Simulation summary

Ba2H3At (space group P-3m1); r²SCAN shifted to the HSE06 gap; long-wavelength index of refraction 2.10; high-frequency dielectric constant ε∞ 4.39; optical constant n at 589 nm 2.20; optical birefringence (λ → ∞) 0.013; optical anisotropy Δn (589 nm) 0.032; constringence 14
Cr2(PO4)Br (space group P21/c); r²SCAN+U; elastic shear modulus 36.8 GPa; Young's modulus (Y) 93.8 GPa; ν 0.27; crystal density 3.99 g/cm3; bulk modulus 65.2 GPa; universal anisotropy index (5G_V/GR + KV/KR − 6) 1.8
FeScO3 (space group P63/mmc); r²SCAN+U; me* (∥ ab) 2.0 m₀
Ba3Ge2Te6 (space group I4/mmm); r²SCAN+rVV10; average volume of barium atoms by Bader partitioning 30.2 Å3; average volume of germanium atoms by Bader partitioning 20.0 Å3; average volume of tellurium atoms by Bader partitioning 45.8 Å3
AgPbBrCl2 (space group P21/m); r²SCAN+rVV10; centroid of the occupied Br 4p PDOS (E_VBM = 0) -2.13 eV; number of 3p electrons per chlorine atom in filled states 5.5; centroid of the occupied Cl 3p PDOS (E_VBM = 0) -2.23 eV
BaScSb (space group P4/nmm); r²SCAN+rVV10; Drude plasma frequency 1.78 eV; √⟨v_F²⟩ 2.59 ×10⁵ m/s; resistivity–mean free path product (ρλ) 46.6 ×10⁻¹⁶ Ω m²; smallest principal plasma frequency 1.65 eV; maximum plasma frequency 1.84 eV; ρλ product along the best axis 45.9 ×10⁻¹⁶ Ω m²
Y3Ga2Sn2 (space group Immm); r2SCAN meta-GGA; volume 24.8 Å³/atom
BaHfS3 (space group C2/m); r²SCAN+rVV10 shifted to the HSE06 gap; long-wavelength index of refraction 2.67; high-frequency dielectric constant ε∞ 7.15; optical constant n at 589 nm 3.03; optical birefringence (λ → ∞) 0.318; optical anisotropy Δn (589 nm) 1.464; photon energy hν at the 1 per micron onset of direct absorption 1.17 eV
Ba3ScRhO6 (space group R-3c); r2SCAN meta-GGA; energy separation between the two highest valence bands 0.03 eV
Y3Cu2Sn4 (space group C2/m); r2SCAN meta-GGA; electronic DOS at the Fermi energy 0.28 per eV per atom
Ba2Mg2Zn15 (space group R-3m); r2SCAN meta-GGA; calculated bandgap 0.00 eV
NaInGe2Cl6 (space group C2/c); r²SCAN+rVV10; number of 5s electrons per indium atom in filled states 2.0; centroid of the occupied In 5s PDOS (E_VBM = 0) -1.84 eV; number of 5p electrons per indium atom in filled states 0.7; number of 4s electrons per germanium atom in filled states 1.8; centroid of the occupied Ge 4s PDOS (E_VBM = 0) -5.55 eV; number of 4p electrons per germanium atom in filled states 1.7